With r2SCAN, we obtain for SSeTeZn₃ (space group P3m1) a volume of 19.4 Å³ per atom. Calculations on SnEuN$_{2}$ (space group P3m1, #156) (biaxially strained by -1% in the (10$\bar{1}$0) plane) with MACE-MPA-0 (machine-learned potential) yield a volume of 17.9 Å³ per atom. Calculations on LuYLa$_{2}$O$_{6}$ (space group P3m1, #156) (-2.25% biaxial (0001) strain at constant perpendicular cell length) with PBEsol (remark: doubtful) yield a mean electron mass of 1.15 electron masses. Calculations on Pb$_{2}$SeTe (space group R$\bar{3}$m, #166) (biaxially strained by +1% in the (0001) plane) with PET-OMat-S (machine-learned potential) yield a volume of 32.9 Å³ per atom.